Calculated properties

PBEsol run on C substituting for Si at the metastable form of the coincidence interface of Si-terminated NiSi2(111) with N-terminated TiN(111), 0.88 nm² of interface per solute atom, surface cell ratio 7:12, relative rotation 10.9°, residual TiN strain -2.8% / -2.8% (remark: not checked against measurements; an idealized interface, with no sites tried inside the TiN; the clean interface may be only metastable; the solute relaxes over 1 Å off that site) finished: segregation energy from its most stable form, off the lattice sites beside an empty Si site, in bulk NiSi2 (negative if bound) (most stable site) = -1.97 eV
HSE06 run on ordered Mg0.5Zn0.5O (Pmc2_1, no. 26), W substituting for Mg (W_Mg), alloy with an ordered atomic arrangement (remark: a further charge may be stable) finished: maximum stable charge state = 4 e, minimum stable charge state = 0.00 e
DD-PBE0 on HSE06 geometries run on HfSiO4 (I41/amd), P on Si's site next to Y on Hf's site, charge -1, spin 1/2, about C1 symmetry, nucleus: P with 4 O at 1.58 to 1.68 Å, part of the defect and with the most spin (remark: this charge is never the stable one; the isotropic part lacks core polarization) finished: isotropic ³¹P hyperfine coupling constant = 2868 MHz, dipolar ³¹P hyperfine coupling T (A∥ = A_iso + 2T) = 136 MHz
r²SCAN run on β-Ga2O3 (C2/m), N on O's site next to Si on Ga's site, charge 0, at a 4-fold site of O and a 4-fold site of Ga, Cs symmetry finished: mean Si–O distance (defect Si to 3 O neighbours) = 1.672 angstrom, N–Si bond length at the defect = 1.708 angstrom, total magnetic moment (spin contribution) = 0 μB
HSE06 run on hexagonal La2O3 (P-3m1, no. 164), N–Zr defect pair (N_O–Zr_La), ground-state structure at each charge state q (remark: the supercell may bias an open shell's anisotropy; not checked against measurements) finished: formation enthalpy change ΔH_f of the defect (q = +3, E_F = E_VBM) at -1.5% hydrostatic volumetric strain = 50 meV, formation enthalpy change ΔH_f of the defect (q = +3, E_F = E_VBM) at +1.5% hydrostatic volumetric strain = -60 meV, strain-induced shift in formation energy under -2% in-plane biaxial strain on (001), q = +3, E_F = E_VBM = 161 meV, strain-induced shift in formation energy under +2% in-plane biaxial strain on (001), q = +3, E_F = E_VBM = 69 meV, ΔE_form (-1% strain, uniaxial stress ∥ [100], q = +3, E_F at VBM, most stable orientation) = 92 meV, ΔE_form (+1% strain, uniaxial stress ∥ [100], q = +3, E_F at VBM, most stable orientation) = 13 meV
r2SCAN ΔSCF on r2SCAN+rVV10 geometries run on bare θ-TaN(0001), ending in Ta, surface Ta atom (bonded to H and 3 N, and to O of the adsorbate; level with the adsorbate-free surface's top heavy atom) beside reacted hexafluoroacetylacetone (enol) (split into C5HF6O2 (on Ta) and H (on Ta)), adsorbed at an areal density of 1.12/nm² (remark: its lab check passed, but had no case like this; the surface is metastable, as it has a lower form; its calibration, in a metal, may not carry over; other products may be lower) finished: E_B(Ta 4f7/2) (E_F = 0, calibrated to one experimental line) = 23.13 eV
ωB97M-V//ωB97X-D3(BJ) run on precursor complex in the gas-phase ligand metathesis of TiH3Cl with SiH4 giving TiH4 and SiH3Cl, S = 0 (remark: not checked against measurements) finished: enthalpy relative to the separated reactants at 298 K = -22.8 kJ mol⁻¹
r²SCAN run on tetragonal (P42/nmc) HfO2 with Tm on 12.5% of the cation sites and compensating vacancies on 3.12% of the O sites, stress-free, one quasi-random Hf28Tm4O62 cell (remark: the same calculation in r2SCAN+rVV10 missed its lab check; the tetragonal cell is distorted, and is tetragonal only on average) finished: energy relative to the polar o-phase (Pca2_1) = -5.9 meV per formula unit
PBEsol run on diffusion of the W self-interstitial along the (103)[010] symmetric tilt grain boundary in C11b WSi2 (remark: not checked against measurements) finished: energy of the defect at the boundary minus that of the same defect in bulk WSi2 = -3.24 eV
r2SCAN+rVV10 run on initially bare amorphous InGaZnO4, after adsorbing 12.0 HBr per nm², 1.16 nm² cell (remark: a rebuilt layer, which a real surface needn't reach; one patch of a glass that a learned potential made) finished: avg. Bader partial charge prior to modification, surface O binding 1 added H = -1.27 e, mean Bader charge of surface O bonded to 1 added H, after modification = -1.28 e, mean length of the intact back bonds to Ga, In, Zn before the modification (surface O bonded to 1 H of the added atoms) = 1.918 Å, mean length of the intact back bonds to Ga, In, Zn after the modification (surface O bonded to 1 H of the added atoms) = 1.914 Å
RPBE on rescaled rev-vdW-DF2 geometries run on Nb substituting for one Al atom at a depth of 2.9 Å in Al-terminated NiAl(100) (remark: the same calculation in rev-vdW-DF2 missed its lab check on pure metals) finished: ΔE_seg (this site minus the equivalent site at 5.7 Å depth) = -0.20 eV
HSE06 on r2SCAN geometries run on a-InZnO (In:Zn = 1:2), In atom (bonded to 5 O at 2.08 to 2.25 Å), sample 5, generated by quenching, no defect introduced (remark: such values missed their lab check, which had only other elements; a learned potential made the glass) finished: quadrupole coupling constant C_Q of ¹¹⁵In = 260 MHz
HSE06 (relaxed in HSE06) + transition-state theory with r2SCAN prefactors run on V_O in amorphous In-Zn-O (In:Zn = 1:3 at. ratio) (remark: a learned potential made the glass; not checked against measurements) finished: σ(E_a) of the defect diffusivity across samples, q = +2, T = 100–400 °C = 0.20 eV
r2SCAN on r2SCAN+rVV10 geometries run on clean Ta(110) surface, surface Ta atom (bonded to 10 Ta, and to Al of the adsorbate; level with the adsorbate-free surface's top heavy atom; one of 2 alike) beside the adsorbed product of the step AlMe2* → AlMe* + Me* (earlier: AlMe3 monomer dissociates at its bond to Me), adsorbed at an areal density of 0.81/nm² (remark: the product may have lower forms) finished: Q_Bader of Ta (ground state) = -0.27 e, Bader atomic charge q(Ta) in the core-hole final state, hole charge counted = -1.11 e, spread of initial-state Ta 4f7/2 binding-energy shifts over like sites (maximum minus minimum) = 0.34 eV
r²SCAN run on RhAl (Pm-3m), Pd on Rh's site (remark: not checked against measurements) finished: dissolution energy of Pd with elemental bulk Pd and Rh as reference states = 0.87 eV
HSE06 ΔSCF on r2SCAN geometries run on amorphous Ga-Zn oxide (Ga:Zn = 2:1), O atom (neighbours Ga at 1.86 Å (which has 4 O), Ga at 1.89 Å (4 O), Ga at 2.00 Å (4 O); 2.58 Å from the defect) at an O vacancy holding one H (charge +1; as H on metal; the missing O was bonded to 2 Ga and 1 Zn; nearest metals Ga at 1.7 Å, Zn at 1.8 Å, Ga at 3.0 Å, Zn at 3.3 Å and Ga at 3.5 Å) (remark: not checked against measurements; a learned potential made the glass; without the cell's charged background, about 0.2 eV higher per unit of positive charge) finished: O 1s core-level shift (CLS) from the mean O binding energy in the pristine film = 0.20 eV
r2SCAN on r2SCAN+rVV10 geometries run on bare monoclinic HfO2(001), F atom (in F4Mo; bonded to Mo, and to Hf of the surface) of reacted MoF6 (split into F4Mo (on Hf and O) and 2 × F (on Hf)), coverage 0.95 per nm² (remark: the surface is metastable, as it has a lower form; other products may be lower) finished: Q_Bader of F (ground state) = -0.67 e, Bader atomic charge q(F) in the core-hole final state, hole charge counted = 0.01 e, extra electrons in the adsorbate's Bader volumes with the core hole relative to the ground state (overestimate of charge transfer) = 0.32
HSE06 run on ordered AlSb0.125As0.875 (F-43m, no. 216), interstitial Si atom (Si_i), alloy with an ordered atomic arrangement (remark: a lower state may be missing; a further charge may be stable; this method missed its lab check) finished: maximum stable charge state = 2 e, minimum stable charge state = 0.00 e
HISS run on interstitial-type Cl defect near the boundary of non-crystalline HfO2 on non-crystalline InGaZn4O7, 3.2 Å into the amorphous InGaZn4O7 from interface 2, bonded to 3 Hf + 1 In + 1 Zn at charge +3, bonded to 2 Zn at charge -1, Fermi level at the VBM of amorphous InGaZn4O7, against Cl2 molecules (remark: one site in one model; not checked against measurements) finished: formation energy of the defect with charge q = 0 = 1.84 eV, formation energy of the defect with charge q = -1 = 3.83 eV
r²SCAN run on TaC (Fm-3m, no. 225), unsupported nanowire of diameter 0.43 nm with its axis along [111], made, modeled as a periodic Ta5C5 cell of 10 atoms (remark: partly reconstructed from the ideal cut; magnetic here, unlike the bulk, perhaps spuriously; another spin state competes; a lower magnetic state may have been missed) finished: max. site magnetic moment = 0.08 μB, algebraically smallest magnetic moment on any atom (largest moment defined as positive) = -0.08 μB, Σμ_i over all atoms in the 10-atom cell = 0.00 μB
r²SCAN run on a-InZnO (In:Zn = 1:5), Zn atom (bonded to 4 O at 1.92 to 2.00 Å) (the higher in coupling of 2 such), sample 5, generated by quenching, no defect introduced (remark: such values missed their lab check; a learned potential made the glass) finished: ⁶⁷Zn quadrupolar coupling constant C_Q = 12.3 MHz, η_Q = 0.69
rev-vdW-DF2 run on MoO2(acac)2 adsorbed on Mo(321) precovered with 1.2 acac per nm², 1.67 nm² cell, acac: acetylacetonate (remark: this method missed its lab check on clean surfaces) finished: surface binding energy of the adsorbate, E_b (negative if bound) = -6.17 eV
DD-RSH-CAM run on Mg3CdTe4 (P-43m), Pb on Mg's site, an ordered alloy (remark: a further charge may be stable) finished: maximum stable charge state = 2 e, minimum stable charge state = 0.00 e
r2SCAN+rVV10//rev-vdW-DF2 run on reaction RhCl(CO)2* → RhCl(CO)* + CO* on Si-terminated MnP-type RhSi(011) (axes b < a < c) precovered with 20.2 Rh per nm², lateral cell area: 1.58 nm² (remark: the same calculation in rev-vdW-DF2 missed its lab check on clean surfaces' barriers; the surface itself rearranges) finished: TS energy vs. gas-phase reactant = -5.19 eV
PBEsol on HSE06 geometries run on sapphire (Al2O3), Ge–Zn defect pair (Ge_Al–Zn_Al), charge +1, spin 1/2, about C1 symmetry, nucleus: O with 3 Al at 1.86 to 1.95 Å and 1 Zn at 1.92 Å, 3.93 Å from the atom with the most spin finished: ¹⁷O hyperfine coupling (A_xx + A_yy + A_zz)/3 = -14.3 MHz, anisotropic ¹⁷O hyperfine coupling constant b (A∥ = a + 2b) = -23.9 MHz, ¹⁷O nuclear quadrupole coupling e²Qq/h = -3.70 MHz, spin density integrated over the atom's Voronoi cell = 0.146 electrons
HSE06 on r2SCAN geometries run on monoclinic β-Ga2O3 (C2/m) with 8.33% of the Ga atoms replaced by V (3.2×10²¹ cm⁻³), uncharged dopants in a regular array, each next to 6 oxygen atoms, r2SCAN lattice as before doping, SOC ignored (remark: not checked against measurements) finished: lowest maj.-spin V d-level centroid in the CB, E − E_VBM = 5.18 eV, onset of the lowest majority-spin V d-derived states in the conduction band above the VBM = 5.12 eV, upper band edge of the lowest majority-channel V d state in the conduction band relative to the VBM = 5.31 eV, electron filling of the lowest-lying majority-spin vanadium d level within the conduction band = 0.0 %, V-projected weight of the lowest spin-majority V d state in the conduction band = 84 %
r2SCAN+rVV10 run on Si0.5Ge0.5(100) p(2×2) buckled-dimer surface with 3.3 O atoms nm⁻² adsorbed on the initially clean surface, reaction 1/2 O2(g) → O(surface), A = 1.23 nm² per surface cell (remark: this method missed its lab check on metals; a rebuilt layer, which a real surface needn't reach; one random arrangement of the alloy) finished: ΔE_r averaged over coverage from 0 to this value = -4.00 eV, mean ΔE_rxn from 1.6 nm⁻² up to this coverage = -4.10 eV
r²SCAN run on wurtzite GaN (P63mc), Al on Ga's site next to interstitial N, charge 0, C1 symmetry, local vibrational mode: the 4th highest of 6, in a phonon gap (remark: its lab check passed, but had no case like this) finished: harmonic vibrational frequency = 403 cm-1, harmonic frequency with ¹⁵N substituted for ¹⁴N at an N site 1.37 Å from the defect N atom = 398 cm-1
RPBE//rev-vdW-DF2 run on Ti(CH3CH(CH3)O)4 adsorbed on Si-terminated C54-TiSi2(111) precovered with 8.8 Si per nm², 1.82 nm² cell (remark: the same calculation in rev-vdW-DF2 missed its lab check on clean surfaces; the search may have missed a lower arrangement of the layer; the clean surface was searched harder than the layer; it binds differently on the clean surface) finished: adsorption energy difference from the bare surface (positive if weaker) = -0.10 eV
rev-vdW-DF2 run on CH2NH2(ads) → CHNH2(ads) + H(ads) on Al/Cu-terminated η2-CuAl(001) in the b < c < a axis setting (remark: this method missed its lab check; a much lower path may exist) finished: activation energy from the adsorbed reactant = 1.73 eV
transition-state theory on r2SCAN+rVV10 run on α-cristobalite SiO2(101) with 4.9 single silanols per nm², reaction O-GeH3* + NH3 → O-GeH2(NH2)* + H2 (co-reactant's ligand exchange; following O-H* + Ge2H6 → O-GeH3* + GeH4; the grafted Ge is bonded to one O of the surface; GeH3 = germyl), 1.63 nm² cell (remark: this method missed its lab check on barriers) finished: common logarithm of the reaction rate in s⁻¹ per open site under 1 Torr of reactant gas at 100 °C = -12.1, common logarithm of the reaction rate in s⁻¹ per open site under 1 Torr of reactant gas at 200 °C = -9.5, common logarithm of the reaction rate in s⁻¹ per open site under 1 Torr of reactant gas at 300 °C = -7.7, common logarithm of the reaction rate in s⁻¹ per open site under 1 Torr of reactant gas at 400 °C = -6.5, log10(k/s⁻¹) from the adsorbed state at 100 °C = -11.2, log10(k/s⁻¹) from the adsorbed state at 200 °C = -6.7
rev-vdW-DF2 run on uncoated rutile-phase GeO2(110), ordered monolayer of the phosphonic acid C4H11O3P (R-PO(OH)2 → RPO3H* + H*, R = butyl, H* on a surface anion) (remark: not checked against measurements; sensitive to the slab's thickness; a small difference, which magnifies errors; at one density or more, a proton has passed between the heads, so the equation gives their average form) finished: ΔE_rxn per additional molecule for a coverage change from 2.80 to 3.74 nm⁻² (exothermic if negative) = -1.5 eV